Compound	Space group	Case	Functional	Maximum host-atom displacement [angstrom]
HfZrTi2O8	I-4m2	neutral O vacancy (site 2 of 2), 36-atom cell	PBE	0.208